First-principles data

crystal & space group & method & result \\
\hline
Mo$_{13}$Ta$_{3}$ & Amm2, no. 38 & r2SCAN & states at the Fermi level per eV per atom of its element (Ta 5d) 0.37; states at the Fermi level per eV per atom of its element (Mo 4d) 0.41 \\
KSrAsO4 & P212121 & r2SCAN & nearest neighbours (As–O) 1.69 Å; nearest neighbours (Sr–O) 2.50 Å; nearest neighbours (K–O) 2.58 Å \\
Tl2ReCl5F & I4mm & r²SCAN+rVV10 & sizes of spin moments (with spin-orbit coupling, Re) 1.29 μB \\
Ba$_{5}$BiPd$_{2}$ & I4/mcm, no. 140 & r2SCAN & energy of formation -0.67 eV per atom \\
Ca$_{2}$PdPt$_{4}$Si$_{3}$ & P$\bar{4}$m2, no. 115 & HSE06 & theoretical band gap 0.00 eV \\
LiInVCl6 & P-31c & r²SCAN+U & theoretical band gap 2.21 eV \\
BiNiTi & Pmma, no. 51 & r²SCAN+rVV10 & volume 20.0 Å³ per atom \\
Al$_{5}$Ir$_{3}$La$_{2}$ & Ibam, no. 72 & r2SCAN & absorption of a small sphere in water (400 to 700 nm) 15 μm²/μm³; absorption of a small sphere in water (700 to 1350 nm) 6.2 μm²/μm³ \\
CsO$_{5}$OsSr$_{2}$ & Immm, no. 71 & r2SCAN & field gradient Vzz (Cs) 20.8 ×10²¹ V/m²; field gradient's asymmetry (Cs) 0.47; quadrupole coupling size (Cs) 1.73 MHz; highest NQR line (Cs) 0.362 MHz; field gradient Vzz (Sr) 3.11 ×10²¹ V/m²; field gradient's asymmetry (Sr) 0.48 \\
CPtV$_{3}$ & Pm$\bar{3}$m, no. 221 & r2SCAN & mean Bader charge (V) 1.29 e; mean Bader charge (Pt) -1.87 e; mean Bader charge (C) -1.99 e \\
O$_{5}$Tb$_{2}$Ti & Pnma, no. 62 & r2SCAN & electrons per atom (filled shells, Tb 5d) 1.2; band centre from the valence band top (filled shells, Tb 5d) -2.38 eV; electrons per atom (filled shells, Ti 3d) 2.0; band centre from the valence band top (filled shells, Ti 3d) -2.95 eV; electrons per atom (filled shells, O 2p) 4.9; band centre from the valence band top (filled shells, O 2p) -1.87 eV \\
Ag$_{4}$Sb$_{3}$Se$_{8}$ & R$\bar{3}$m, no. 166 & r²SCAN+rVV10 & reflectance (450 nm) 41 %; reflectance (550 nm) 36 %; reflectance (633 nm) 34 %; reflectance (650 nm) 34 % \\